DFT results

MgV<sub>4</sub>GaC<sub>2</sub> (#187), (11-20) face, 4.4 Å thick film / r²SCAN / calculated band gap 0.00 eV
Ti<sub>3</sub>In (#59) / optB86b-vdW / density of states within about 0.2 eV of the Fermi level 0.933 states/eV per atom
Co<sub>2</sub>Pd<sub>6</sub>Ni (#69), (100) face, 7.6 Å thick film / r²SCAN / density of states within about 0.2 eV of the Fermi level 0.890 states/eV per atom / spin polarisation near the Fermi level -64.08 % / largest spin moment on one atom 2.333 μB
AgSn2Sb (R-3m), (11-20) surface, 4.2 Å film / SCAN+rVV10 / calculated band gap 0.00 eV
Cd<sub>3</sub>Zn<sub>4</sub>Te<sub>7</sub> (#160), Cu substitutional on Cd (CuCd) (site 2 of 3), 1/9 substitution / r²SCAN+D3(BJ) (remark: doubtful: the moment doesn't fit the electron count, so bands are partly filled on this k-mesh) / net spin moment of the cell 0.556 μB / largest spin moment on one atom 0.113 μB
PdGeSe<sub>3</sub> (#12), Al substitutional on Ge (AlGe), 1/6 substitution / HSE / calculated widest gap near the Fermi level 1.459 eV / calculated gap between filled and empty levels 0.000 eV
Cu4Li3 (C2/m) / r²SCAN / volume 12.2 Å³ per atom
Y<sub>4</sub>Pd<sub>2</sub>Ag (#166), (10-11) face, 12.6 Å thick film / GGA-PBEsol / surface energy 1.17 J/m²